Computed values

1. cubic Ni7Ge [#225]: r2SCAN meta-GGA average volume per atom 10.8 Å3/atom